Computed values

| crystal | symmetry | case | method | remark | result |
|---|---|---|---|---|---|
| HCOOH on Cp-precovered Mo(110) (2.3 Cp/nm²) | - | supercell area of 1.75 nm² | optB88-vdW//rev-vdW-DF2 | the same calculation in rev-vdW-DF2 missed its lab check on clean surfaces; the clean surface's cell may differ in width | coverage-induced change in adsorption energy from the clean surface (positive if weaker) 0.08 eV |
| Al6Re | Cmcm, no. 63 | - | PBEsol + Boltzmann transport | the same calculation in r2SCAN missed its lab check | electron mean free path in the a direction at 295 K, as the ρλ product over the electron-phonon resistivity 6.59 nm; λ_b at 295 K, electron mean free path from (ρλ)_b/ρ_ph,b 6.87 nm; phonon-limited electron mean free path at 295 K along the c axis, calculated as ρλ divided by the phonon-limited resistivity 5.48 nm; a-axis electron mean free path at 295 K (current-weighted average) 7.32 nm; b-axis electron mean free path at 295 K (current-weighted average) 7.82 nm; c-axis electron mean free path at 295 K (current-weighted average) 6.43 nm |
| CO2 adsorbed on TiN(111), with a full layer of NH in the places of the next N | - | coverage 1.08 per nm², reacted: CHNO2 (with NH from the surface, on Ti) | rev-vdW-DF2 | not checked against measurements; an idealized termination; other products may be lower | reactive adsorption energy E_ads vs. gas-phase adsorbate (more negative = stronger binding) -0.36 eV |
| gas-phase reaction InEt2(hmds) + NH3 → InEt2(NH2) + SiMe3(NHSiMe3) | - | hmds: bis(trimethylsilyl)amido | transition-state theory on ωB97M(2)//PBE0-D3(BJ) | not checked against measurements; the saddle lies below the separated products; the barrier from the reactants' complex may be much higher | common logarithm of the pseudo-unimolecular rate constant in s⁻¹ at 200 °C with the co-reactant at 100 Pa 0.8; common logarithm of the pseudo-unimolecular rate constant in s⁻¹ at 300 °C with the co-reactant at 100 Pa 1.0; common logarithm of the pseudo-unimolecular rate constant in s⁻¹ at 400 °C with the co-reactant at 100 Pa 1.2 |
| bare Ru(0001) surface | - | reaction W(CO)5* → W(CO)4* + CO* (further dissociation; following W(CO)6 → W(CO)5* + CO*; the grafted W is bonded to four Ru of the surface), 1.01 nm² supercell | r2SCAN+rVV10 | not checked against measurements; the saddle may be that of another motion | ΔE‡ (from an intermediate) 0.33 eV; reverse barrier 0.05 eV; overall activation energy, largest rise from any state to a later one 0.33 eV |
| HfZrO4 (HZO) | Pc, no. 7 | (H_i + Ti_Hf) complex, ordered alloy, ground-state structure in each charge state | DFT-HSE06 | the supercell may bias an open shell's anisotropy; not checked against measurements | slope of the defect formation energy versus biaxial strain in the (001) plane (tensile positive) for charge state 0 27 meV/%; slope of defect formation energy vs. axial tensile strain, uniaxial stress in the [100] direction, q = 0 7 meV/% |
| NiCl2 (10-14) | - | ligand transfer Cl* + HCOOH → HCOO* + HCl, which hands HCOO to a top Ni atom (originally bonded to 5 Cl), 1.44 nm² supercell | r2SCAN+rVV10 | - | length of the newly formed O-Ni bond in the product 2.06 Å |
| bare W(110) | - | one impact of a neutral 15 eV Ar atom, incident along the normal, aimed at a point 0.1 Å from the highest W atom, on a line that passes 0.10 Å from W at the top and 1.48 Å from W 2.1 Å below the top, slab at 0 K | r2SCAN molecular dynamics | one trajectory, not a mean | residual kinetic energy of the retained atoms when the run ends at 169 fs 3.02 eV; final ΔE_pot (t = 169 fs) 3.96 eV; heat carried away to the surrounding material via damping during the entire 169 fs simulation 0.07 eV |
| an extra Na atom in silicon-rich hydrogenated amorphous silicon nitride (SiN:H) with 13% H | - | charge 0, mean over cells | DFT-r2SCAN | the glass is a bond-switching model; charge or spin leaves the guest in some cells | total magnetic moment at the transition state of migration 1 μB; nearest-neighbor distance of Na at the transition state of migration 2.07 Å; elastic strain energy of the glass network at the migration transition state 2.82 eV |
| first saddle point along the Ge–Si bond-breaking path for Ge(SiH3)F2-SiH3 (SiGe cluster model) + H2O in the aqueous phase | - | 3 further explicit waters, in pure water, direct path with no adduct; at this point: Ge-O forms, Ge-Si breaks and H transfer | ωB97M-V/SMD//B3LYP-D4 | - | Wiberg bond index (WBI) for the Ge-Si bond to the departing group 0.07; intrinsic atomic orbital (IAO) charge on the Ge center 1.40 e; IAO partial charge of the leaving silicon atom -0.25 e; Wiberg bond index (WBI) for the incipient Ge–O bond 0.77 |
| zinc-blende SiGe | - | V_Si center, an ordered alloy, charge -3, spin 1/2, about C2v symmetry, nucleus: Ge with 4 Si at 2.41 to 2.43 Å, 4.18 Å from the atom with the most spin, mean of 2 alike | r2SCAN on HSE06 geometries | rough, as it's sensitive to the k-mesh; the isotropic part lacks core polarization | a_iso(⁷³Ge) -11.0 MHz; ⁷³Ge axial hyperfine parameter b (defined by A∥ = a + 2b) -1.67 MHz |
| amorphous form of Ga2O3 | - | O atom (bonded to 3 Ga; 3.33 Å from the defect) at an O vacancy holding one H (charge -1; as H on metal; the missing O was bonded to 3 Ga; nearest metals Ga at 1.8 Å, Ga at 1.9 Å, Ga at 2.4 Å, Ga at 3.3 Å and Ga at 3.6 Å) | DFT-r2SCAN | such values missed their lab check; a learned potential made the glass; metals trap two of the electrons, and in HSE06 such forms are almost never as stable as charge +1 | ¹⁷O quadrupolar coupling constant C_Q 6.07 MHz; η_Q 0.78 |
| InGaZnO4 (IGZO) | P2/m, no. 10 | (Zn_Ga + Zn_Ga) complex, Ga and Zn ordered in rows, charge +1, spin 3/2, about Cs symmetry, nucleus: Zn with 5 O at 1.96 to 2.07 Å, part of the defect, 2.0 Å from the atom with the most spin | DD-PBE0 on HSE06 geometries | the isotropic part lacks core polarization | isotropic hyperfine coupling constant of ⁶⁷Zn -12.8 MHz; axial hyperfine parameter b(⁶⁷Zn) (where A∥ = a + 2b) 0.26 MHz |
| CsCl-type LuCd | Pm-3m | r2SCAN structure | DFT-HSE06 | - | product of bulk resistivity and electron mean free path, ρ₀λ, for constant mean free path 12.3 ×10⁻¹⁶ Ω m² |
| wurtzite GaN with Sc on 25% of the cation sites, with the dopants confined to every second basal plane | - | stress-free, Ga36Sc12N48 cell, lowest unconstrained path found for polarization reversal in 48 formula units | HSE06 on r2SCAN+rVV10 geometries | - | calculated band gap (at the transition state) 3.11 eV |
| gas-phase reaction InI3 + H2O → InI2(OH) + HI | - | - | transition-state theory on ωB97M(2)//ωB97M-V | not checked against measurements; the saddle lies below the separated products; the barrier from the reactants' complex may be much higher | common logarithm of the pseudo-unimolecular rate constant in s⁻¹ at 200 °C with the co-reactant at 100 Pa -5.6; common logarithm of the pseudo-unimolecular rate constant in s⁻¹ at 300 °C with the co-reactant at 100 Pa -4.0; common logarithm of the pseudo-unimolecular rate constant in s⁻¹ at 400 °C with the co-reactant at 100 Pa -2.8 |